Computed values

At the r²SCAN level, Hf4Ga3Al [Pmm2] shows a ρ × λ (worst axis) of 28.7 ×10⁻¹⁶ Ω m².